Q: What does DFT (r2SCAN) give for the (331) surface of Sm2Zr2O7 (Fd-3m)?
A: The surface energy is 1.28 J m-2.